Computed values

NaTlMn2O8 (space group I-4, no. 82) was studied in r²SCAN, where its density ρ equals 4.48 g/cm3 and its E_coh equals 4.02 eV atom⁻¹.
Ti5BSb3 (space group P63/mcm, no. 193) was studied in r²SCAN, where its density ρ equals 6.76 g/cm3, its E_coh equals 4.81 eV atom⁻¹ and its density of states at the Fermi level equals 0.37 per eV per atom.
Within r2SCAN+D4, lithium borohydride (space group F-43m, no. 216) is found to have a density ρ of 0.79 g/cm3 and an energy above the convex hull of competing phases of 58 meV atom⁻¹. As measured, LiBH4 (Pnma) has a density of 0.666 g/cm³.
Within r2SCAN+rVV10, MnZrN (space group P4/mmm, no. 123) is found to have a density ρ of 6.88 g/cm3, an E_coh of 6.05 eV atom⁻¹ and a density of states at the Fermi level of 0.48 per eV per atom.
LiAgAl2Se4 (space group I-4) was studied in r²SCAN, where its density ρ equals 4.21 g/cm3, its energy above the convex hull of competing phases equals -2 meV atom⁻¹ and its E_coh equals 3.72 eV atom⁻¹.
CsLa2Cl7 (space group Cmcm, no. 63) was studied in r2SCAN+rVV10, where its density ρ equals 3.67 g/cm3, its energy above the convex hull of competing phases equals 34 meV atom⁻¹ and its E_coh equals 4.59 eV atom⁻¹.
BaCuGaH6 (space group P3m1, no. 156) was studied in r²SCAN, where its density ρ equals 3.93 g/cm3, its energy above the convex hull of competing phases equals 160 meV atom⁻¹ and its E_coh equals 2.64 eV atom⁻¹.
Within r²SCAN, Cr2Co3Ge2 (space group R3m, no. 160) is found to have a density ρ of 8.03 g/cm3, an energy above the convex hull of competing phases of 102 meV atom⁻¹, an E_coh of 4.14 eV atom⁻¹ and a density of states at the Fermi level of 0.56 per eV per atom.
tungsten trifluoride (space group Pm-3m, no. 221) was studied in r2SCAN+U, where its density ρ equals 5.67 g/cm3.
Within vdW-DF-cx, MgAl2H8 (space group P1) (no spin) is found to have a density ρ of 1.32 g/cm3. Experimentally, MgAl2H8 (P-3m1) has a density of 1.1 g/cm³.
NpFeB4 (space group Pbam, no. 55) was studied in r²SCAN, where its density ρ equals 9.57 g/cm3, its energy above the convex hull of competing phases equals -15 meV atom⁻¹, its E_coh equals 6.15 eV atom⁻¹ and its density of states at the Fermi level equals 0.30 per eV per atom.
Ag2O3 (space group Fdd2) was studied in r²SCAN, where its density ρ equals 7.00 g/cm3, its energy above the convex hull of competing phases equals 86 meV atom⁻¹ and its E_coh equals 2.90 eV atom⁻¹. As measured, it has a density of 7.084 g/cm³.
Pt8Si3 (space group Pm-3m, no. 221) was studied in r²SCAN, where its density ρ equals 15.65 g/cm3, its energy above the convex hull of competing phases equals 11 meV atom⁻¹, its E_coh equals 6.05 eV atom⁻¹ and its density of states at the Fermi level equals 0.35 per eV per atom.
Li3Ni4O7 (space group R3) was studied in r²SCAN, where its density ρ equals 5.21 g/cm3, its energy above the convex hull of competing phases equals 11 meV atom⁻¹ and its E_coh equals 4.58 eV atom⁻¹.
Within r²SCAN, Li2Ca (space group P6222, no. 180) is found to have a density ρ of 1.03 g/cm3, an energy above the convex hull of competing phases of 79 meV atom⁻¹, an E_coh of 1.69 eV atom⁻¹ and a density of states at the Fermi level of 0.80 per eV per atom.
Within r2SCAN+U, Na2CrMoO4 (space group R-3m, no. 166) is found to have a density ρ of 4.91 g/cm3 and an energy above the convex hull of competing phases of 20 meV atom⁻¹.
Within r²SCAN, VRuPt (space group I41/amd, no. 141) is found to have a density ρ of 13.76 g/cm3, an E_coh of 6.00 eV atom⁻¹ and a density of states at the Fermi level of 0.57 per eV per atom.
copper manganite (space group Fd-3m, no. 227) was studied in PBE, where its density ρ equals 5.62 g/cm3, its energy above the convex hull of competing phases equals 26 meV atom⁻¹, its E_coh equals 4.82 eV atom⁻¹ and its density of states at the Fermi level equals 0.27 per eV per atom. In the lab, it shows a density of 5270 kg/m³.
KOs2In9 (space group P6/mmm, no. 191) was studied in r²SCAN, where its density ρ equals 8.14 g/cm3, its E_coh equals 3.29 eV atom⁻¹ and its density of states at the Fermi level equals 0.39 per eV per atom.
LiClO4·H2O (space group P1) was studied in r2SCAN+rVV10, where its density ρ equals 1.93 g/cm3, its energy above the convex hull of competing phases equals 67 meV atom⁻¹ and its E_coh equals 3.23 eV atom⁻¹.
TlWCl5 (space group C2/m, no. 12) was studied in r²SCAN, where its density ρ equals 5.01 g/cm3, its energy above the convex hull of competing phases equals 78 meV atom⁻¹ and its E_coh equals 3.41 eV atom⁻¹.
Within PBE, MnS2 (space group P21/c) is found to have a density ρ of 4.82 g/cm3, an energy above the convex hull of competing phases of 11 meV atom⁻¹ and an E_coh of 3.91 eV atom⁻¹. Experiment gives MnS2 (hauerite, Pa-3) a density of 3.46 g/cm³ (specific gravity).
Within PBE, LaAgPb (space group P63mc, no. 186) is found to have a density ρ of 8.97 g/cm3, an energy above the convex hull of competing phases of -70 meV atom⁻¹, an E_coh of 3.74 eV atom⁻¹ and a density of states at the Fermi level of 0.11 per eV per atom.
WOsSi3 (space group I4mm, no. 107) (no spin) was studied in r²SCAN, where its density ρ equals 11.49 g/cm3, its E_coh equals 6.19 eV atom⁻¹ and its density of states at the Fermi level equals 0.26 per eV per atom.
Zr3MnN (space group Cmcm, no. 63) was studied in r2SCAN+rVV10, where its density ρ equals 6.64 g/cm3, its energy above the convex hull of competing phases equals 33 meV atom⁻¹, its E_coh equals 6.12 eV atom⁻¹ and its density of states at the Fermi level equals 0.71 per eV per atom.
Within r2SCAN+rVV10, CsYbI3 (space group Pnma, no. 62) is found to have a density ρ of 5.38 g/cm3, an energy above the convex hull of competing phases of -22 meV atom⁻¹ and an E_coh of 3.27 eV atom⁻¹.
KSnAs (space group P63mc, no. 186) was studied in rev-vdW-DF2, where its density ρ equals 4.08 g/cm3.
dolomite-type SrMg(CO3)2 was studied in r²SCAN, where its density ρ equals 3.36 g/cm3, its energy above the convex hull of competing phases equals 10 meV atom⁻¹ and its E_coh equals 5.91 eV atom⁻¹.
Within PBE, NaCa3VN4 (space group P-1, no. 2) is found to have a density ρ of 3.01 g/cm3, an energy above the convex hull of competing phases of 0 meV atom⁻¹ and an E_coh of 4.67 eV atom⁻¹.
RbTe (space group P-62m) was studied in r2SCAN+rVV10, where its density ρ equals 3.79 g/cm3, its energy above the convex hull of competing phases equals 31 meV atom⁻¹ and its E_coh equals 2.67 eV atom⁻¹.
Ba4Fe3TiO12 (space group Im-3) was studied in r²SCAN, where its density ρ equals 6.35 g/cm3 and its E_coh equals 5.54 eV atom⁻¹.
spinel Cu2GeO4 (space group I41/amd, no. 141) was studied in r2SCAN+rVV10, where its density ρ equals 5.92 g/cm3, its energy above the convex hull of competing phases equals 43 meV atom⁻¹ and its E_coh equals 4.61 eV atom⁻¹.